With r2SCAN+rVV10, we obtain for AgMg(110) in contact with B-terminated Ta2B(001) a work of separation of 2.63 J/m², a work of adhesion (at most twice the metal's surface energy) of 2.18 J/m², a contact angle of 0 degrees and a spacing of 1.84 Å. Calculations on antifluorite Mg2Si(111) covered by rhombohedral Sb(0001) with r2SCAN+rVV10 (remark: this method failed a lab check: work of separation) yield a work of separation of 0.68 J/m².